At the DFT-PBEsol level, ordered MoS1.25Te0.25Se0.5 (No. 6) (remark: doubtful: it includes the strain energy of another functional's geometry) shows a Mo4S5Se3–Mo4S5Te3 mixing energy (Pm endmembers as reference) of 0.833 meV/atom.